Simulation summary

PBEsol predicts that SnGeSi4 [Cm, #8] has a G_H of 50.33 GPa, a Young's modulus (Voigt–Reuss–Hill average) of 124.2 GPa, a VRH Poisson's ratio of 0.234, a Vickers hardness H_V from an empirical formula of 7.599 GPa and a speed of sound (longitudinal, polycrystalline) of 6.224 km s⁻¹.

PET-OMAD-S (machine-learned potential) predicts that In5AlP6 [P3m1, #156] has a G_H of 31.22 GPa, a Young's modulus (Voigt–Reuss–Hill average) of 80.95 GPa, a C11 of 109.7 GPa, a C12 of 48.17 GPa, a C13 of 38.51 GPa and a C33 of 126.9 GPa.